{"formula": "monoclinic zirconium oxide", "sg": "No. 14", "case": "Ta–Ca complex (TaZr–CaZr), charge -2, spin 1/2, about C1 symmetry, nucleus: Zr with 7 O at 2.07 to 2.27 Å, 3.46 Å from the atom with the most spin", "xc": "HSE06", "remark": "hardly checked against measurements for such a metal; the isotropic part is numerically unsure by about 3 MHz; the isotropic part lacks core polarization", "smallest-magnitude principal value of the ⁹¹Zr hyperfine tensor [MHz]": -4.54, "zirconium-91 principal hyperfine coupling (intermediate in magnitude) [MHz]": -4.81, "⁹¹Zr hyperfine interaction tensor eigenvalue of greatest magnitude [MHz]": -6.26}